Calculated properties

CsAuSe2S in C2/c was studied in DFT (PBEsol), where its calculated VBM–CBM gap equals 1.09 eV. An isolated sheet of Sc2Sb2Se3Te3 in No. 8 (thickness of 3 layers) was studied in r2SCAN+rVV10 (remark: doubtful), where its work function Φ equals 4.05 eV. Tungsten-site vanadium in Cr2Hf2WC5 in No. 166 (1 in every 4 substituted) was studied in PBEsol+DMFT, where its largest screened d-shell local moment in the paramagnetic phase equals 1.399 μB and its largest instantaneous d-shell magnetic moment equals 2.303 μB. A sheet of Na2PtI6 in R-3 (2 layers) was studied in DFT-LDA, where its ionization potential equals 6.51 eV.